Calculated properties

MnPdO3 [R-3] was studied in r2SCAN+U, where its crystal density equals 6.54 g/cc and its energy above the lowest-energy combination of other phases equals 154 meV per atom.